SiH<sub>4</sub>* → SiH<sub>3</sub>* + H* on the Ni-terminated (100) surface of δ-Ni<sub>2</sub>Si (b < a < c setting) with 5.7 CO/nm² preadsorbed, surface cell area 1.05 nm²; rev-vdW-DF2 (remark: this method missed its lab check on clean surfaces' barriers; the layer rearranges into a higher form than its reference, and a lower one may exist; it may split as it lands; no saddle was found on the path); energy of the proposed path's top above the adsorbed reactant 0.06 eV
*SiHI → *SiH + *I on the Si/Ti-terminated Ti<sub>5</sub>Si<sub>3</sub>(0001) facet; rev-vdW-DF2 (remark: this method missed its lab check; the program warned about an electronic state; the barrier may be far too high, as the top wasn't joined to the reactant; no saddle, as the path falls straight to the products); energy of the proposed path's top above the adsorbed reactant 0.82 eV
Mo((CH<sub>3</sub>)<sub>3</sub>CN)2* → Mo((CH<sub>3</sub>)<sub>3</sub>CN)* + (CH<sub>3</sub>)<sub>3</sub>CN* on Si-terminated Mo<sub>5</sub>Si<sub>3</sub>(110); rev-vdW-DF2 (remark: this method missed its lab check; no saddle, as the path falls straight to the products); energy of the proposed path's top above the adsorbed reactant 0.01 eV
elementary step *SiI<sub>2</sub>N(CH<sub>3</sub>)<sub>2</sub> → *SiIN(CH<sub>3</sub>)<sub>2</sub> + *I on the Si/Ti-terminated (131) facet of TiSi<sub>2</sub> (C54 structure, a < b < c); RPBE//rev-vdW-DF2 (remark: an adsorbate has partly split; no saddle was found on the path); energy of the proposed path's top above the adsorbed reactant 0.00 eV
the reaction WF6* → WF5* + F* on Si-terminated tetragonal WSi2(112) precovered with 4.8 I per nm², 1.24 nm² cell; r2SCAN+rVV10//rev-vdW-DF2 (remark: the same calculation in rev-vdW-DF2 missed its lab check on clean surfaces' barriers; the surface itself rearranges; the layer rearranges into a higher form than its reference, and a lower one may exist; the barrier may be far too high, as the top wasn't joined to the reactant; no saddle, as the path falls straight to the products); energy of the proposed path's top above the adsorbed reactant 0.64 eV; energy of the proposed path's top relative to the gas-phase reactant 0.36 eV
loss of one I atom from adsorbed AlFI<sub>2</sub> to the surface, forming AlFI* and I*, on Al-terminated NiAl(100); optB88-vdW//rev-vdW-DF2 (remark: the same calculation in rev-vdW-DF2 missed its lab check; no saddle, as the path falls straight to the products; the top lies below the separated reactants or products); energy of the proposed path's top above the adsorbed reactant -0.01 eV; energy of the proposed path's top relative to the gas-phase reactant -3.06 eV
surface reaction SiH<sub>2</sub>CH<sub>3</sub>_ads → SiHCH<sub>3</sub>_ads + H_ads on single-crystal Pt(111); r2SCAN+rVV10//rev-vdW-DF2 (remark: the same calculation in rev-vdW-DF2 missed its lab check; no saddle was found on the path; a reactant or product has no intact minimum; further bonds break past the saddle); energy of the proposed path's top above the adsorbed reactant 0.01 eV
the reaction Hf(CH3NCH2)(N(CH3)2)2(Cp)* → Hf(N(CH3)2)2(Cp)* + CH3NCH2* on Si-terminated HfSi(210) (axes b < c < a); RPBE//rev-vdW-DF2 (remark: no saddle was found on the path); energy of the proposed path's top above the adsorbed reactant 0.11 eV
Si<sub>2</sub>H<sub>6</sub>* dissociation into SiH<sub>3</sub>SiH<sub>2</sub>* and H* on Si-terminated TaSi<sub>2</sub>(10-12) with 9.2 preadsorbed Cl atoms per nm², surface cell area 1.53 nm²; r2SCAN+rVV10//rev-vdW-DF2 (remark: the same calculation in rev-vdW-DF2 missed its lab check on clean surfaces' barriers; the surface itself rearranges; the layer rearranges into a lower form than its reference; it may split as it lands; the layer has a lower arrangement that the search missed; counts from the reactant's rearranged layer; the top may be too high, as its layer is in a higher form than the reactant's; may include a further rebuilding of the surface; the layer is metastable; no saddle was found on the path); energy of the proposed path's top above the adsorbed reactant 1.58 eV
Al(CH<sub>3</sub>)<sub>2</sub>Cl<sub>2</sub>* → Al(CH<sub>3</sub>)<sub>2</sub>Cl* + Cl* on Al/Cu-terminated η2-CuAl(001) (axes b < c < a); RPBE//rev-vdW-DF2 (remark: no saddle, as the path falls straight to the products); energy of the proposed path's top above the adsorbed reactant 0.14 eV
Si<sub>3</sub>H<sub>8</sub>* dissociation into SiH<sub>3</sub>SiH<sub>2</sub>SiH<sub>2</sub>* and H* on Si-terminated NbSi<sub>2</sub>(10-12) with 9.1 preadsorbed Cl atoms per nm², surface cell area 1.53 nm²; optB88-vdW//rev-vdW-DF2 (remark: the same calculation in rev-vdW-DF2 missed its lab check on clean surfaces' barriers; the surface itself rearranges; an adsorbed state may be short-lived; it may split as it lands; the layer has a lower arrangement that the search missed; the layer rearranges into a higher form than its reference, and a lower one may exist; the search may have missed a lower arrangement of the layer; may include a further rebuilding of the surface; the barrier may be far too high, as the top wasn't joined to the reactant; getting through the layer probably has a higher barrier; no saddle, as the path falls straight to the products; further bonds break past the saddle); energy of the proposed path's top above the adsorbed reactant 1.03 eV
the reaction Ir(CH2CHCH2)3* → Ir(CH2CHCH2)2* + CH2CHCH2* on Ir(111) precovered with 5.6 CO per nm², 1.61 nm² cell; RPBE//rev-vdW-DF2 (remark: the barrier may be too high, as the path starts above the reactants' lowest state; no saddle was found on the path; the reactant is unbound in this method, so this means little); energy of the proposed path's top above the adsorbed reactant 0.97 eV